Calculated properties

CaTiO2S in P4/mmm, tetragonal by MACE-MPA-0 (machine-learned potential) -> lowest Γ-point phonon frequency excluding acoustic modes (imaginary reported as negative) -216.9 cm⁻¹
HgZnS2 in P63mc, hexagonal, under 1.5 GPa by DFT-PBE -> hole conductivity effective mass (directional harmonic mean) 0.177 m₀
La3YO6 in Cm, monoclinic by MACE-MPA-0 (machine-learned potential) -> ΔH_f -3.60 eV/atom
CrPbO4 in Cmmm, orthorhombic, (001) in-plane biaxial strain of -1% by SevenNet-l3i5 (machine-learned potential) -> total energy per atom referenced to zero strain 1.300 meV per atom, direction-averaged in-plane stress σ_ip (positive for tension) -1.793 GPa
TiGeO4 in Cmmm by DFT-PBE -> calculated minimum direct energy gap 1.198 eV
Bi4S3Te3 in Cm, +0.8% biaxial strain in the (100) plane by PBE+D3(BJ) -> hole conductivity effective mass (directional harmonic mean) 0.320 m₀, total energy per atom referenced to zero strain 0.848 meV per atom, direction-averaged in-plane stress σ_ip (positive for tension) 0.588 GPa
H2ZrMoO6 in R-3, rhombohedral by DFT-r2SCAN -> ΔH_f -1.91 eV/atom
YTaCl8 in P2 by PBE+D3(BJ) -> calculated E_g 2.00 eV